InGa3Al2P6 (P3m1); PBEsol; elastic stiffness coefficient c$_{13}$ 39.33 GPa; elastic stiffness coefficient c$_{33}$ 175.9 GPa; elastic stiffness coefficient c$_{44}$ 36.22 GPa; VRH Poisson's ratio 0.267; hardness (Vickers, empirical estimate) 6.782 GPa; polycrystalline longitudinal sound velocity 6.172 km/s
NaAsF4 (R-3m); PBE; elastic stiffness coefficient c$_{13}$ 35.64 GPa; elastic stiffness coefficient c$_{33}$ 74.24 GPa; elastic stiffness coefficient c$_{44}$ 28.57 GPa
1T-titanium ditelluride (P-3m1, no. 164); PBE+D3(BJ); elastic stiffness coefficient c$_{13}$ 23.18 GPa; elastic stiffness coefficient c$_{33}$ 63.24 GPa; elastic stiffness coefficient c$_{44}$ 28.41 GPa; direction-averaged Drude plasma frequency 3.466 eV; Drude ħω_p (ab-plane component) 3.926 eV; directionally averaged resistivity–mean free path product 20.60 10⁻¹⁶ Ω m²
ZnSiN2 (R3m); PBE; elastic stiffness coefficient c$_{13}$ 80.70 GPa; elastic stiffness coefficient c$_{33}$ 341.0 GPa; elastic stiffness coefficient c$_{44}$ 74.94 GPa
TaLi$_2$AsO$_6$ (R3, no. 146); PBE; elastic stiffness coefficient c$_{13}$ 96.79 GPa; elastic stiffness coefficient c$_{33}$ 303.4 GPa; elastic stiffness coefficient c$_{44}$ 126.2 GPa; VRH Poisson's ratio 0.200; polycrystalline longitudinal sound velocity 6.966 km/s; S-wave velocity of the polycrystalline material 4.266 km/s
SiSSe (P3m1, no. 156); LDA; elastic stiffness coefficient c$_{13}$ 11.22 GPa; elastic stiffness coefficient c$_{33}$ 33.19 GPa; elastic stiffness coefficient c$_{44}$ 11.35 GPa; VRH Poisson's ratio 0.220
PbMgSSe (R3m, no. 160); PBEsol; elastic stiffness coefficient c$_{13}$ 44.71 GPa; elastic stiffness coefficient c$_{33}$ 102.0 GPa; elastic stiffness coefficient c$_{44}$ 43.69 GPa
ZrNbCN (P4/mmm, no. 123); PBEsol; elastic stiffness coefficient c$_{13}$ 118.4 GPa; elastic stiffness coefficient c$_{33}$ 588.4 GPa; elastic stiffness coefficient c$_{44}$ 143.1 GPa; VRH Poisson's ratio 0.237; polycrystalline longitudinal sound velocity 8.393 km/s; S-wave velocity of the polycrystalline material 4.929 km/s
Ga$_4$TeSe$_2$S (P3m1, no. 156); LDA; elastic stiffness coefficient c$_{13}$ 11.69 GPa; elastic stiffness coefficient c$_{33}$ 35.74 GPa; elastic stiffness coefficient c$_{44}$ 8.88 GPa; VRH Poisson's ratio 0.254
TaIrCoAl (P4mm); PBEsol; elastic stiffness coefficient c$_{13}$ 182.7 GPa; elastic stiffness coefficient c$_{33}$ 358.9 GPa; elastic stiffness coefficient c$_{44}$ 137.7 GPa; direction-averaged Drude plasma frequency 5.396 eV; Drude ħω_p (ab-plane component) 5.243 eV; bare c-axis plasma frequency ω$_p$,c 5.688 eV
Zn$_5$MgSe$_3$Te$_3$ (P3m1, no. 156); PBEsol; elastic stiffness coefficient c$_{13}$ 31.35 GPa; elastic stiffness coefficient c$_{33}$ 100.3 GPa; elastic stiffness coefficient c$_{44}$ 17.06 GPa; VRH Poisson's ratio 0.319; polycrystalline longitudinal sound velocity 3.972 km/s; S-wave velocity of the polycrystalline material 2.050 km/s
PbSi$_3$C$_4$ (P3m1, no. 156); GFN1-xTB (tight binding); elastic stiffness coefficient c$_{13}$ 74.71 GPa; elastic stiffness coefficient c$_{33}$ 382.1 GPa; elastic stiffness coefficient c$_{44}$ 87.15 GPa
WTiCN (R3m, no. 160); PW91; elastic stiffness coefficient c$_{13}$ 191.6 GPa; elastic stiffness coefficient c$_{33}$ 506.6 GPa; elastic stiffness coefficient c$_{44}$ 160.3 GPa; VRH Poisson's ratio 0.263; polycrystalline longitudinal sound velocity 7.050 km/s; S-wave velocity of the polycrystalline material 4.001 km/s
HfZnP$_2$ (R3m, no. 160); PBE; elastic stiffness coefficient c$_{13}$ 42.09 GPa; elastic stiffness coefficient c$_{33}$ 95.54 GPa; elastic stiffness coefficient c$_{44}$ 7.44 GPa; VRH Poisson's ratio 0.387; polycrystalline longitudinal sound velocity 3.885 km/s; S-wave velocity of the polycrystalline material 1.669 km/s
GeSe2 (P-3m1); PBE+D3(BJ); elastic stiffness coefficient c$_{13}$ 23.71 GPa; elastic stiffness coefficient c$_{33}$ 25.77 GPa; elastic stiffness coefficient c$_{44}$ 10.47 GPa; VRH Poisson's ratio 0.289
SnGeC$_{14}$ (P-42m, no. 111); GFN1-xTB (tight binding); elastic stiffness coefficient c$_{13}$ 251.8 GPa; elastic stiffness coefficient c$_{33}$ 614.4 GPa; elastic stiffness coefficient c$_{44}$ 263.5 GPa
Ru$_2$TaTi (P4/mmm, no. 123); PBEsol; elastic stiffness coefficient c$_{13}$ 222.0 GPa; elastic stiffness coefficient c$_{33}$ 320.7 GPa; elastic stiffness coefficient c$_{44}$ 94.93 GPa
MoVC$_2$ (P4/mmm, no. 123), using the VNbC$_2$ cell parameters; PBEsol; elastic stiffness coefficient c$_{13}$ 125.8 GPa; elastic stiffness coefficient c$_{33}$ 588.4 GPa; elastic stiffness coefficient c$_{44}$ 152.3 GPa; VRH Poisson's ratio 0.231; polycrystalline longitudinal sound velocity 8.547 km/s; S-wave velocity of the polycrystalline material 5.058 km/s
Fe$_2$Mn (P-3m1, no. 164); LDA; elastic stiffness coefficient c$_{13}$ 170.0 GPa; elastic stiffness coefficient c$_{33}$ 686.5 GPa; elastic stiffness coefficient c$_{44}$ 156.4 GPa; VRH Poisson's ratio 0.277; polycrystalline longitudinal sound velocity 7.827 km/s; S-wave velocity of the polycrystalline material 4.349 km/s
Cu$_2$SrS$_2$ (I4/mmm, no. 139); AM05; elastic stiffness coefficient c$_{13}$ 51.61 GPa; elastic stiffness coefficient c$_{33}$ 139.8 GPa; elastic stiffness coefficient c$_{44}$ 21.59 GPa; VRH Poisson's ratio 0.318; polycrystalline longitudinal sound velocity 4.782 km/s; S-wave velocity of the polycrystalline material 2.471 km/s
AlCuAg (P3m1, no. 156); PBEsol; elastic stiffness coefficient c$_{13}$ 79.95 GPa; elastic stiffness coefficient c$_{33}$ 218.0 GPa; elastic stiffness coefficient c$_{44}$ 37.31 GPa; direction-averaged Drude plasma frequency 7.666 eV; Drude ħω_p (ab-plane component) 7.427 eV; bare c-axis plasma frequency ω$_p$,c 8.123 eV
GaZnYO$_4$ (R3m, no. 160); PBE; elastic stiffness coefficient c$_{13}$ 117.6 GPa; elastic stiffness coefficient c$_{33}$ 210.6 GPa; elastic stiffness coefficient c$_{44}$ 64.26 GPa; VRH Poisson's ratio 0.327; polycrystalline longitudinal sound velocity 6.462 km/s; S-wave velocity of the polycrystalline material 3.274 km/s
MoWS$_2$Se$_2$ (P-6m2, no. 187); PBE+D3(BJ); elastic stiffness coefficient c$_{13}$ 12.17 GPa; elastic stiffness coefficient c$_{33}$ 68.08 GPa; elastic stiffness coefficient c$_{44}$ 23.03 GPa
MgCd$_5$S$_3$Se$_3$ (P3m1, no. 156); r2SCAN; elastic stiffness coefficient c$_{13}$ 38.78 GPa; elastic stiffness coefficient c$_{33}$ 88.40 GPa; elastic stiffness coefficient c$_{44}$ 14.14 GPa; VRH Poisson's ratio 0.364; polycrystalline longitudinal sound velocity 4.021 km/s; S-wave velocity of the polycrystalline material 1.858 km/s